DFT results

orthorhombic Cs2SeS2 in No. 36, ε_[001] = -2%, uniaxial; rSCAN; calculated bandgap: 1.45 eV
CrPdP in P-62m, spins 120° order; HSE06 hybrid DFT; calculated bandgap: 0.00 eV
tetragonal SrMg2InGe in No. 107, under 1.5 GPa pressure; r2SCAN meta-GGA; calculated bandgap: 0.00 eV
tetragonal YFe2CoC in No. 123; HSE06 hybrid DFT; calculated bandgap: 0.00 eV